Calculated properties

Formula	Symmetry	System	Theory	Formation energy [eV]
Cs3NbO8	I-42m	neutral Cs vacancy (8-fold site), 24-atom cell, from the pure elements	SevenNet-l3i5 (machine-learned potential)	2.90